With DFT-PBEsol, we obtain for calcite-type cobalt(II) carbonate a magnetization M of 0.6 μB per atom.
With DFT-PBEsol, we obtain for MoSiC2 (P3m1) (at 8 GPa) an a of 3.058 Å, a c-axis lattice parameter of 10.90 Å, a crystallographic density D_x of 5.569 g/cm^3, an average nearest-neighbor distance of 1.905 Å, a shortest C–neighbor distance in the first coordination shell of 1.859 Å and a longest C–X distance (X = first-shell neighbor) of 2.077 Å.